Calculated properties

Formula & Symmetry & System & Method & Remark & Result \\
\hline
Cu2ZrIn & Fm-3m & r2SCAN structure & HSE06 + Boltzmann transport with a constant relaxation time & the same calculation in r2SCAN missed its lab check on Hall coefficients for a constant mean free path & low-field Hall coefficient R$_{0}$ at T = 295 K -2.19 ×10⁻¹⁰ m³/C \\
Mg2Ir5GeB2 & P4/mbm & r2SCAN structure & PBEsol + Boltzmann transport with a constant relaxation time & the same calculation in r2SCAN missed its lab check on Hall coefficients for a constant mean free path; a component's sign depends on the scattering that is assumed; so anisotropic that a polycrystal's value can lie far from the mean & low-field Hall coefficient R$_{0}$ for H ∥ a at T = 295 K 3.14 ×10⁻¹⁰ m³/C; R$_{H}$ (ordinary, B → 0, B ∥ c, T = 295 K, negative if electron-like) 6.19 ×10⁻¹⁰ m³/C; 295 K ordinary Hall coeff. (low field, avg. over directions, − for electrons, + for holes) 4.15 ×10⁻¹⁰ m³/C \\
beta′-AgZn & Pm-3m & r2SCAN structure & r²SCAN + SOC + Boltzmann transport with a constant relaxation time & the same calculation in r2SCAN missed its lab check on Hall coefficients for a constant mean free path; the mean Hall coefficient's sign depends on the scattering that is assumed & low-field Hall coefficient R$_{0}$ at T = 295 K 0.034 ×10⁻¹⁰ m³/C \\
fluorite-type LuH$_{2}$ & - & cell and coordinates from the r²SCAN meta-GGA & r²SCAN + Boltzmann transport with a constant mean free path & this method missed its lab check & low-field Hall coefficient R$_{0}$ at T = 295 K 0.137 ×10⁻¹⁰ m³/C \\
Ta$_{2}$Se & P4/nmm, #129 & cell and coordinates from the r²SCAN meta-GGA & r²SCAN + Boltzmann transport with a constant mean free path & this method missed its lab check; without dispersion, so weakly bound layers or chains may lie too far apart; the mean Hall coefficient's sign depends on the scattering that is assumed; so anisotropic that a polycrystal's value can lie far from the mean & low-field Hall coefficient R$_{0}$ for H ∥ a at T = 295 K -5.47 ×10⁻¹⁰ m³/C; R$_{H}$ (ordinary, B → 0, B ∥ c, T = 295 K, negative if electron-like) -0.895 ×10⁻¹⁰ m³/C; 295 K ordinary Hall coeff. (low field, avg. over directions, − for electrons, + for holes) -3.95 ×10⁻¹⁰ m³/C \\
hcp Sr & P6$_{3}$/mmc, #194 & cell and coordinates from the r²SCAN meta-GGA & r²SCAN + SOC + Boltzmann transport with a constant relaxation time & the same calculation in r2SCAN missed its lab check on Hall coefficients for a constant mean free path & low-field Hall coefficient R$_{0}$ for H ∥ a at T = 295 K 1.36 ×10⁻¹⁰ m³/C; R$_{H}$ (ordinary, B → 0, B ∥ c, T = 295 K, negative if electron-like) 16.7 ×10⁻¹⁰ m³/C; 295 K ordinary Hall coeff. (low field, avg. over directions, − for electrons, + for holes) 6.49 ×10⁻¹⁰ m³/C \\
Rh3Te8 & R-3 & r2SCAN structure & PBEsol + Boltzmann transport with a constant relaxation time & the same calculation in r2SCAN missed its lab check on Hall coefficients for a constant mean free path; without dispersion, so weakly bound layers or chains may lie too far apart; so anisotropic that a polycrystal's value can lie far from the mean & low-field Hall coefficient R$_{0}$ for H ∥ a at T = 295 K -12.5 ×10⁻¹⁰ m³/C; R$_{H}$ (ordinary, B → 0, B ∥ c, T = 295 K, negative if electron-like) -15.1 ×10⁻¹⁰ m³/C; 295 K ordinary Hall coeff. (low field, avg. over directions, − for electrons, + for holes) -13.4 ×10⁻¹⁰ m³/C \\
niccolite (NiAs) & - & - & r²SCAN + Boltzmann transport with electron-phonon scattering & this method missed its lab check on Hall coefficients for a constant mean free path; the lattice has imaginary phonons at 295 K in one or more functionals & low-field Hall coefficient R$_{0}$ for H ∥ a at T = 295 K -0.238 ×10⁻¹⁰ m³/C; R$_{H}$ (ordinary, B → 0, B ∥ c, T = 295 K, negative if electron-like) -1.43 ×10⁻¹⁰ m³/C; 295 K ordinary Hall coeff. (low field, avg. over directions, − for electrons, + for holes) -0.634 ×10⁻¹⁰ m³/C; phonon-limited Hall mobility at 295 K from direction-averaged transport coefficients 4.3 cm² V⁻¹ s⁻¹ \\
AgLi$_{2}$Ge & R$\bar{3}$m, #166 & cell and coordinates from the r²SCAN meta-GGA & LAK + Boltzmann transport with a constant relaxation time & the same calculation in r2SCAN missed its lab check on Hall coefficients for a constant mean free path; so anisotropic that a polycrystal's value can lie far from the mean & low-field Hall coefficient R$_{0}$ for H ∥ a at T = 295 K 0.783 ×10⁻¹⁰ m³/C; R$_{H}$ (ordinary, B → 0, B ∥ c, T = 295 K, negative if electron-like) 4.28 ×10⁻¹⁰ m³/C; 295 K ordinary Hall coeff. (low field, avg. over directions, − for electrons, + for holes) 1.95 ×10⁻¹⁰ m³/C \\
Pb$_{2}$Ni$_{3}$S$_{2}$ & R$\bar{3}$m, #166 & cell and coordinates from the r²SCAN meta-GGA & r²SCAN + SOC + Boltzmann transport with a constant relaxation time & the same calculation in r2SCAN missed its lab check on Hall coefficients for a constant mean free path & low-field Hall coefficient R$_{0}$ for H ∥ a at T = 295 K -19.0 ×10⁻¹⁰ m³/C; R$_{H}$ (ordinary, B → 0, B ∥ c, T = 295 K, negative if electron-like) -24.6 ×10⁻¹⁰ m³/C; 295 K ordinary Hall coeff. (low field, avg. over directions, − for electrons, + for holes) -20.9 ×10⁻¹⁰ m³/C \\
Rh$_{2}$SrGe$_{2}$ & I4/mmm, #139 & cell and coordinates from the r²SCAN meta-GGA & HSE06 + Boltzmann transport with a constant relaxation time & the same calculation in r2SCAN missed its lab check on Hall coefficients for a constant mean free path; the mean Hall coefficient's sign depends on the scattering that is assumed & low-field Hall coefficient R$_{0}$ for H ∥ a at T = 295 K 5.11 ×10⁻¹⁰ m³/C; R$_{H}$ (ordinary, B → 0, B ∥ c, T = 295 K, negative if electron-like) -1.44 ×10⁻¹⁰ m³/C; 295 K ordinary Hall coeff. (low field, avg. over directions, − for electrons, + for holes) 2.92 ×10⁻¹⁰ m³/C \\
AlHf$_{3}$N & Cmcm, #63 & after r2SCAN structural relaxation, unit cell with a < c < b & PBEsol + Boltzmann transport with a constant mean free path & the same calculation in r2SCAN missed its lab check; so anisotropic that a polycrystal's value can lie far from the mean & low-field Hall coefficient R$_{0}$ for H ∥ a at T = 295 K 11.3 ×10⁻¹⁰ m³/C; ordinary low-field Hall coefficient R$_{H}$ for B ∥ b at 295 K (negative for electrons) 0.951 ×10⁻¹⁰ m³/C; R$_{H}$ (ordinary, B → 0, B ∥ c, T = 295 K, negative if electron-like) -3.15 ×10⁻¹⁰ m³/C; 295 K ordinary Hall coeff. (low field, avg. over directions, − for electrons, + for holes) 3.02 ×10⁻¹⁰ m³/C \\
Chevrel phase Mo$_{6}$InS$_{8}$ & - & cell and coordinates from the r²SCAN meta-GGA & r²SCAN + SOC + Boltzmann transport with a constant relaxation time & the same calculation in r2SCAN missed its lab check on Hall coefficients for a constant mean free path; the mean Hall coefficient's sign depends on the scattering that is assumed & low-field Hall coefficient R$_{0}$ for H ∥ a at T = 295 K -3.89 ×10⁻¹⁰ m³/C; R$_{H}$ (ordinary, B → 0, B ∥ c, T = 295 K, negative if electron-like) -2.38 ×10⁻¹⁰ m³/C; 295 K ordinary Hall coeff. (low field, avg. over directions, − for electrons, + for holes) -3.39 ×10⁻¹⁰ m³/C \\
Ni$_{4}$YSi & Cmmm, #65 & r2SCAN-relaxed structure, c < a < b & PBEsol + Boltzmann transport with a constant mean free path & the same calculation in r2SCAN missed its lab check & low-field Hall coefficient R$_{0}$ for H ∥ a at T = 295 K 0.554 ×10⁻¹⁰ m³/C; ordinary low-field Hall coefficient R$_{H}$ for B ∥ b at 295 K (negative for electrons) 0.569 ×10⁻¹⁰ m³/C; R$_{H}$ (ordinary, B → 0, B ∥ c, T = 295 K, negative if electron-like) -0.392 ×10⁻¹⁰ m³/C; 295 K ordinary Hall coeff. (low field, avg. over directions, − for electrons, + for holes) 0.244 ×10⁻¹⁰ m³/C \\
SnPdY & Pnma, #62 & crystal structure from r2SCAN, cell edges b, a, c in order of increasing length & PBEsol + Boltzmann transport with a constant relaxation time & the same calculation in r2SCAN missed its lab check on Hall coefficients for a constant mean free path; a component's sign depends on the scattering that is assumed & low-field Hall coefficient R$_{0}$ for H ∥ a at T = 295 K 8.37 ×10⁻¹⁰ m³/C; ordinary low-field Hall coefficient R$_{H}$ for B ∥ b at 295 K (negative for electrons) 0.328 ×10⁻¹⁰ m³/C; R$_{H}$ (ordinary, B → 0, B ∥ c, T = 295 K, negative if electron-like) 3.54 ×10⁻¹⁰ m³/C; 295 K ordinary Hall coeff. (low field, avg. over directions, − for electrons, + for holes) 4.08 ×10⁻¹⁰ m³/C \\
Sc$_{3}$P$_{2}$ & Pnma, #62 & crystal structure from r2SCAN, cell edges b, a, c in order of increasing length & HSE06 + Boltzmann transport with a constant mean free path & the same calculation in r2SCAN missed its lab check; the mean Hall coefficient's sign depends on the scattering that is assumed; so anisotropic that a polycrystal's value can lie far from the mean & low-field Hall coefficient R$_{0}$ for H ∥ a at T = 295 K -3.61 ×10⁻¹⁰ m³/C; ordinary low-field Hall coefficient R$_{H}$ for B ∥ b at 295 K (negative for electrons) -5.41 ×10⁻¹⁰ m³/C; R$_{H}$ (ordinary, B → 0, B ∥ c, T = 295 K, negative if electron-like) -3.22 ×10⁻¹⁰ m³/C; 295 K ordinary Hall coeff. (low field, avg. over directions, − for electrons, + for holes) -4.08 ×10⁻¹⁰ m³/C \\
Pt2ZrIn & Fm-3m & r2SCAN structure & r²SCAN + Boltzmann transport with a constant mean free path & this method missed its lab check; the lattice has imaginary phonons at 295 K in one or more functionals; the bands' parts of the mean Hall coefficient nearly cancel, so unequal scattering could change even its sign & low-field Hall coefficient R$_{0}$ at T = 295 K 0.035 ×10⁻¹⁰ m³/C \\
alpha-Bi$_{2}$Rh & - & crystal structure from r2SCAN, cell edges b, a, c in order of increasing length & r²SCAN + Boltzmann transport with a constant relaxation time & this method missed its lab check on Hall coefficients for a constant mean free path; so anisotropic that a polycrystal's value can lie far from the mean & 295 K ordinary Hall coeff. (low field, avg. over directions, − for electrons, + for holes) -0.609 ×10⁻¹⁰ m³/C \\
SrPt5 & P6/mmm & r2SCAN structure & PBEsol + Boltzmann transport with a constant mean free path & the same calculation in r2SCAN missed its lab check; the mean Hall coefficient's sign depends on the scattering that is assumed & low-field Hall coefficient R$_{0}$ for H ∥ a at T = 295 K -2.42 ×10⁻¹⁰ m³/C; R$_{H}$ (ordinary, B → 0, B ∥ c, T = 295 K, negative if electron-like) -0.242 ×10⁻¹⁰ m³/C; 295 K ordinary Hall coeff. (low field, avg. over directions, − for electrons, + for holes) -1.69 ×10⁻¹⁰ m³/C \\
Co$_{3}$HfB$_{2}$ & P6/mmm, #191 & cell and coordinates from the r²SCAN meta-GGA & r²SCAN + SOC + Boltzmann transport with a constant mean free path & the same calculation in r2SCAN missed its lab check; the lattice has imaginary phonons at 295 K in one or more functionals; so anisotropic that a polycrystal's value can lie far from the mean & low-field Hall coefficient R$_{0}$ for H ∥ a at T = 295 K 0.878 ×10⁻¹⁰ m³/C; R$_{H}$ (ordinary, B → 0, B ∥ c, T = 295 K, negative if electron-like) 0.610 ×10⁻¹⁰ m³/C; 295 K ordinary Hall coeff. (low field, avg. over directions, − for electrons, + for holes) 0.789 ×10⁻¹⁰ m³/C \\
InPt & C2/m, #12 & r2SCAN-relaxed structure, b < c < a & r²SCAN + SOC + Boltzmann transport with a constant mean free path & the same calculation in r2SCAN missed its lab check; so anisotropic that a polycrystal's value can lie far from the mean & 295 K ordinary Hall coeff. (low field, avg. over directions, − for electrons, + for holes) 0.258 ×10⁻¹⁰ m³/C \\
BiAuLi$_{2}$ & F$\bar{4}$3m, #216 & cell and coordinates from the r²SCAN meta-GGA & r²SCAN + SOC + Boltzmann transport with a constant mean free path & the same calculation in r2SCAN missed its lab check; the lattice has imaginary phonons at 295 K in one or more functionals & low-field Hall coefficient R$_{0}$ at T = 295 K -34.7 ×10⁻¹⁰ m³/C \\
Heusler Zn$_{2}$AuAg & - & cell and coordinates from the r²SCAN meta-GGA & r²SCAN + Boltzmann transport with a constant mean free path & this method missed its lab check & low-field Hall coefficient R$_{0}$ at T = 295 K 0.517 ×10⁻¹⁰ m³/C \\
ScAuAl & P-62c & r2SCAN structure & r²SCAN + SOC + Boltzmann transport with a constant relaxation time & the same calculation in r2SCAN missed its lab check on Hall coefficients for a constant mean free path; so anisotropic that a polycrystal's value can lie far from the mean & low-field Hall coefficient R$_{0}$ for H ∥ a at T = 295 K 0.424 ×10⁻¹⁰ m³/C; R$_{H}$ (ordinary, B → 0, B ∥ c, T = 295 K, negative if electron-like) 31.1 ×10⁻¹⁰ m³/C; 295 K ordinary Hall coeff. (low field, avg. over directions, − for electrons, + for holes) 10.7 ×10⁻¹⁰ m³/C \\
Rh$_{5}$Y & P6/mmm, #191 & cell and coordinates from the r²SCAN meta-GGA & r²SCAN + Boltzmann transport with a constant mean free path & this method missed its lab check; the bands' parts of the mean Hall coefficient nearly cancel, so unequal scattering could change even its sign & low-field Hall coefficient R$_{0}$ for H ∥ a at T = 295 K 0.798 ×10⁻¹⁰ m³/C; R$_{H}$ (ordinary, B → 0, B ∥ c, T = 295 K, negative if electron-like) 0.698 ×10⁻¹⁰ m³/C; 295 K ordinary Hall coeff. (low field, avg. over directions, − for electrons, + for holes) 0.764 ×10⁻¹⁰ m³/C \\
PdLi$_{3}$ & Fm$\bar{3}$m, #225 & cell and coordinates from the r²SCAN meta-GGA & r²SCAN + SOC + Boltzmann transport with a constant mean free path & the same calculation in r2SCAN missed its lab check & low-field Hall coefficient R$_{0}$ at T = 295 K 2.73 ×10⁻¹⁰ m³/C \\
GeNb3S6 & P63/mcm & r2SCAN structure & HSE06 + Boltzmann transport with a constant mean free path & the same calculation in r2SCAN missed its lab check; so anisotropic that a polycrystal's value can lie far from the mean & low-field Hall coefficient R$_{0}$ for H ∥ a at T = 295 K 9.60 ×10⁻¹⁰ m³/C; R$_{H}$ (ordinary, B → 0, B ∥ c, T = 295 K, negative if electron-like) 14.7 ×10⁻¹⁰ m³/C; 295 K ordinary Hall coeff. (low field, avg. over directions, − for electrons, + for holes) 11.3 ×10⁻¹⁰ m³/C \\
Zn$_{2}$CaSi$_{2}$ & I4/mmm, #139 & cell and coordinates from the r²SCAN meta-GGA & r²SCAN + Boltzmann transport with a constant mean free path & this method missed its lab check; a component's sign depends on the scattering that is assumed; the bands' parts of the mean Hall coefficient nearly cancel, so unequal scattering could change even its sign & low-field Hall coefficient R$_{0}$ for H ∥ a at T = 295 K 4.80 ×10⁻¹⁰ m³/C; R$_{H}$ (ordinary, B → 0, B ∥ c, T = 295 K, negative if electron-like) -2.32 ×10⁻¹⁰ m³/C; 295 K ordinary Hall coeff. (low field, avg. over directions, − for electrons, + for holes) 2.43 ×10⁻¹⁰ m³/C \\
NiGe$_{2}$ & Cmce, #64 & DFT structure at the r2SCAN level, a axis longest and c shortest & HSE06 + Boltzmann transport with a constant relaxation time & the same calculation in r2SCAN missed its lab check on Hall coefficients for a constant mean free path & low-field Hall coefficient R$_{0}$ for H ∥ a at T = 295 K 3.42 ×10⁻¹⁰ m³/C; ordinary low-field Hall coefficient R$_{H}$ for B ∥ b at 295 K (negative for electrons) -0.741 ×10⁻¹⁰ m³/C; R$_{H}$ (ordinary, B → 0, B ∥ c, T = 295 K, negative if electron-like) -1.29 ×10⁻¹⁰ m³/C; 295 K ordinary Hall coeff. (low field, avg. over directions, − for electrons, + for holes) 0.463 ×10⁻¹⁰ m³/C \\
C15 Rh$_{2}$Y & - & cell and coordinates from the r²SCAN meta-GGA & HSE06 + Boltzmann transport with a constant mean free path & the same calculation in r2SCAN missed its lab check & low-field Hall coefficient R$_{0}$ at T = 295 K 1.47 ×10⁻¹⁰ m³/C \\
rock-salt HfC & - & cell and coordinates from the r²SCAN meta-GGA & LAK + Boltzmann transport with a constant relaxation time & the same calculation in r2SCAN missed its lab check on Hall coefficients for a constant mean free path; the mean Hall coefficient's sign depends on the scattering that is assumed & low-field Hall coefficient R$_{0}$ at T = 295 K -2.55 ×10⁻¹⁰ m³/C \\
IrTe$_{2}$ & P$\bar{3}$m1, #164 & cell and coordinates from the r²SCAN meta-GGA & r²SCAN + Boltzmann transport with a constant mean free path & this method missed its lab check; without dispersion, so weakly bound layers or chains may lie too far apart; the mean Hall coefficient's sign depends on the scattering that is assumed & low-field Hall coefficient R$_{0}$ for H ∥ a at T = 295 K 2.11 ×10⁻¹⁰ m³/C; R$_{H}$ (ordinary, B → 0, B ∥ c, T = 295 K, negative if electron-like) 3.91 ×10⁻¹⁰ m³/C; 295 K ordinary Hall coeff. (low field, avg. over directions, − for electrons, + for holes) 2.71 ×10⁻¹⁰ m³/C \\